rev-vdW-DF2 run on clean Si(001)-2×1, band of the scissor of SiH2 bonded to two Ge (one mode per cell) at the reacting site after the step SiH2(g) → SiH2* (at neighbouring atoms of two dimers in one row (bare Ge and bare Ge)), 2.4 nm² cell (remark: the product may have lower forms) finished: wave number (harmonic) = 876 cm⁻¹